Calculated properties

Task: estimate the r2SCAN meta-GGA result for an yttrium monosilicide/gallium phosphide (110) stack.
Answer: interface energy -0.71 J/m²